Task: estimate the DFT-PBEsol result for HfZrV2Si2Ge2 [Pmm2] (-0.75% uniaxial strain along [001]).
Answer: largest Zr–ligand distance in the first coordination shell 2.939 angstrom and avg. transverse strain εT 0.269 %

Q: What does DFT-PBEsol give for ZrGe3O8 [C222, No. 21] (-2% equibiaxial strain in (100))?
A: The largest Zr–ligand distance in the first coordination shell is 2.070 angstrom and the strain along the (100) plane normal is 2.089 %.

Q: What does DFT-PBEsol give for TiZrN2O [Cm, No. 8] (-0.8% strain applied along the [100] axis)?
A: The largest Zr–ligand distance in the first coordination shell is 2.443 angstrom and the avg. transverse strain εT is 0.315 %.

Task: estimate the DFT-r2SCAN result for RuZrHf2N4 [Pmmm, No. 47] (+1.6% equibiaxial strain in (001)).
Answer: largest Zr–ligand distance in the first coordination shell 2.304 angstrom and strain along the (001) plane normal -1.196 %

Task: estimate the PBE+D3(BJ) result for Zr2Se3S [Cm, No. 8] (+1% equibiaxial strain in (100)).
Answer: largest Zr–ligand distance in the first coordination shell 2.705 angstrom and strain along the (100) plane normal -0.396 %

Task: estimate the DFT-PBEsol result for zirconium titanate [Pmma, No. 51] (+1.5% strain applied along the [010] axis).
Answer: largest Zr–ligand distance in the first coordination shell 2.188 angstrom and avg. transverse strain εT -0.512 %

Q: What does DFT-r2SCAN give for ZrHf5N6 [P2/m, No. 10] (+2% equibiaxial strain in (001))?
A: The largest Zr–ligand distance in the first coordination shell is 2.334 angstrom and the strain along the (001) plane normal is -1.567 %.

Task: estimate the DFT-PBEsol result for monoclinic zirconium(IV) oxide (+0.8% equibiaxial strain in (010)).
Answer: largest Zr–ligand distance in the first coordination shell 2.264 angstrom and strain along the (010) plane normal -0.683 %